According to DFT (r2SCAN), Cd$_4$HgO$_5$ (C2/m) (+3.6% (001) biaxial strain, out-of-plane dimension fixed) has an average nearest-neighbour interatomic distance of 2.384 Å, a shortest bond length from Hg to its first coordination sphere of 2.403 Å and a longest Hg–neighbour distance in the first coordination sphere of 2.544 Å.
At the HSE06+D3 level, C$_{13}$H$_{12}$N$_2$O$_2$ (P$\bar{1}$) (+2.4% (001) biaxial strain, out-of-plane dimension fixed) shows an average nearest-neighbour interatomic distance of 1.149 Å and a shortest bond length from C to its first coordination sphere of 1.081 Å.
At the DFT (r2SCAN) level, MoNb$_4$Ti (F$\bar{4}$3m) (in the TiV$_4$Mo lattice) shows an average nearest-neighbour interatomic distance of 2.618 Å and a mean Nb-site bond distance (CN = 6) of 2.478 Å.
According to hybrid DFT (HSE06), Ca$_2$GeO$_6$Sn (I4/m) (in the Ca$_2$TiGeO$_6$ lattice) has an average nearest-neighbour interatomic distance of 1.968 Å and a mean Sn-site bond distance (CN = 6) of 1.998 Å.